Computed values

Compound & System & Theory & Remark & r$_{min}$(Ru–Rh) measured from the solute [Å] & Bader charge of the Ru solute [e] & Hirshfeld magnetic moment of the ruthenium solute [Bohr magnetons] & Voronoi volume V$_V$ of solute Ru [Å³] \\
\hline
Ru at the coincidence interface of Rh(111) with Si-terminated 3C-SiC(111) & most stable site, one solute atom per 0.75 nm², matched at 4:3 surface cells, rotated by 30°, SiC strained by 0.7% and 0.7% & r²SCAN & an idealized interface, with no sites tried inside the SiC & 2.64 & 0.25 & 0.00 & 13.6 \\